DFT results

PET-OMat-S (machine-learned potential) predicts that InGaAlN3 in P3m1 (+2.25% biaxial strain in the (0001) plane) has an E(ε) − E(0) of 12.30 meV atom⁻¹ and an average in-plane stress (tensile positive) of 6.583 GPa.

SevenNet-0 (machine-learned potential) gives AsGaInP in I2₁2₁2₁, no. 24 (-1.5% strain along the [010] axis, no transverse cell relaxation) an E(ε) − E(0) of 1.558 meV atom⁻¹ and a longitudinal stress in uniaxial tension (+) or compression (−) of -1.349 GPa.

PET-OMat-S (machine-learned potential) gives BiBr₆Cs₂Tl in Fm3̄m, no. 225 ((001) in-plane biaxial strain of +1.5%) an E(ε) − E(0) of 1.986 meV atom⁻¹ and an average in-plane stress (tensile positive) of 0.458 GPa.

GFN1-xTB (tight binding) predicts that GeSi₂Sn₂ in R3m, no. 160 ((0001) in-plane biaxial strain of -2%) has an E(ε) − E(0) of 7.721 meV atom⁻¹ and an average in-plane stress (tensile positive) of -2.273 GPa.